With binary-encounter-Bethe (BEB) theory on Hartree-Fock orbitals with an ωB97M-V threshold, we obtain for gaseous In(OMe)2 (name: dimethoxoindium) (remark: this method missed its lab check) a peak total electron-impact ionization cross section of 12.6 Å².
Calculations on gaseous Ir(hfac)(C2H4) (name: (ethylene)(hexafluoroacetylacetonato)iridium) with binary-encounter-Bethe (BEB) theory on G0W0 levels//ωB97X-D3(BJ) (remark: not checked against measurements) yield a peak total electron-impact ionization cross section of 31.2 Å² and an electron energy at the peak of the ionization cross section of 90 eV.
With binary-encounter-Bethe (BEB) theory on G0W0 levels//ωB97X-D3(BJ), we obtain for gaseous RuBr2(CO)4 (name: dibromotetracarbonylruthenium) (remark: not checked against measurements) a peak total electron-impact ionization cross section of 25.7 Å² and an electron energy at the peak of the ionization cross section of 76 eV.
Calculations on gaseous InH2Et (name: ethyldihydridoindium) with binary-encounter-Bethe (BEB) theory on Hartree-Fock orbitals with an ωB97M-V threshold (remark: this method missed its lab check) yield a peak total electron-impact ionization cross section of 10.6 Å².